Computed values

We ran r2SCAN+D3(BJ) on TaMoSe4 (space group C2/m) and found that its mean distance from Ta to its 6 nearest neighbours is 2.572 Å. When a neutral interstitial H atom in NbPdGe (niobium palladium germanide) (space group P-62m, no. 189) (27-atom cell) is calculated with optB88-vdW, the density of states within about 0.4 eV of the Fermi level is 0.681 states/eV per atom. We ran PBEsol on Mg2ZnCoF8 (magnesium zinc cobalt fluoride) (space group P-1, no. 2) and found that its largest spin moment on one atom is 2.622 μB. We ran r2SCAN on Mn substituting for Mo in TiNbMo (space group P3m1) (1 in 9) and found that its substitution energy is 0.66 eV. When a 2D sheet of zirconium tritelluride (space group P21/m, no. 11) (3 layers) is calculated with r2SCAN+D3(BJ), the density of states within about 0.2 eV of the Fermi level is 0.265 states/eV per atom. When Sc substituting for Ti in intermetallic TiRhCu2 (space group I4/mmm, no. 139) (1 in 9) is calculated with PBEsol, the density of states within about 0.4 eV of the Fermi level is 0.382 states/eV per atom. We ran rev-vdW-DF2 on ordered SrTe0.75Se1.25 (space group P1, no. 1) (remark: doubtful: it includes the strain energy of another functional's geometry) and found that its formation energy is -1.28 eV/atom. When the (010) surface of MgCd4SeTe4 (space group Cm) (9.1 Å film) is calculated with r2SCAN, the electron affinity is 3.72 eV. We ran HISS on intermetallic Ca4Ag3AuPb8 (space group I-42m, no. 121) and found that its density of states within about 0.4 eV of the Fermi level is 0.376 states/eV per atom. We ran HSE06 on ZnHg3Ge2Te8 (space group C2, no. 5) (remark: doubtful: it includes the strain energy of another functional's geometry) and found that its energy of mixing from Hg2GeTe4 and Zn2GeTe4 in the I-4 structure is 8.185 meV/atom. When In substituting for Ge in ordered Pt2Ge0.5Si0.5 (space group P4/mmm, no. 123) (1 in 4) is calculated with r2SCAN, the density of states within about 0.4 eV of the Fermi level is 0.277 states/eV per atom. When intermetallic MgCd2Y4Ag (space group I4mm, no. 107) is calculated with PBEsol, the formation energy is -0.30 eV/atom.